[HISS] C adatom with one dangling bond and three Si back-bonds, positioned over a second-layer C, near the 4H-SiC/SiO2 interface on the polar faces, 0.5 Å into the amorphous SiO2 from interface 1, the Si face, (0001), of 4H-SiC against SiO2, total charge 0, reaction: among the atoms of C• + H2O, a step that breaks Si-C and O-H and forms C-H (remark: one path at one site in one model; a more direct path may be much lower; the start is hardly a minimum; not checked against measurements): energy barrier from the initial state to the transition state = 0.01 eV
[DFT (r2SCAN)] Si dangling bond back-bonded to two Si and one O near the HfSiO4/Si(001) interface, 0.7 Å into the Si from interface 1, the upper (001) face of Si against HfSiO4, total charge 0, reaction: Si-H → bare Si + H in a nearby bond (remark: one path at one site in one model; the same calculation in HSE06 missed its lab check): energy barrier from the initial state to the transition state = 2.81 eV, reverse barrier = 0.84 eV, reaction energy (negative = exothermic) = 1.97 eV
[DFT (r2SCAN)] •Ga≡N3 defect near the interface of SiO2 on polar-face GaN, 0.7 Å into the GaN from interface 1, the Ga face, (0001), of GaN against SiO2, total charge 0, reaction: Ga• + H2S → Ga-SH + H (remark: one path at one site in one model; a route with other bond changes is lower; the released atom ends up bonded, not free; more than one step, with one saddle converged; not checked against measurements): energy barrier from the initial state to the transition state = 1.50 eV, reverse barrier = 0.82 eV